{"compound": "Be2Zn3CdTe6", "space_group": "P1", "method": "DFT (r2SCAN)", "volume [Å^3/atom]": 27.4}
{"compound": "Cd6TeSe5", "space_group": "Cm", "method": "hybrid DFT (HSE06)", "Se–neighbour distance averaged over the 4 closest atoms [angstrom]": 2.671, "Te–neighbour distance averaged over the 4 closest atoms [angstrom]": 2.796}